formula & symmetry & functional & result \\
\hline
orthorhombic TcF₆ & - & HSE06 & computed band gap Eg 1.78 eV \\
YRhGe₃ & Pmn2₁ & r2SCAN & unscreened Drude plasma energy 2.27 eV; minimum unscreened ħω_p over polarizations 1.74 eV; lowest plasmon excitation energy 16.31 eV; percentage of solar radiation absorbed by an opaque slab 43 %; daylight transmission at 10 nm thickness 20 %; width of the hyperbolic region 0.00 eV \\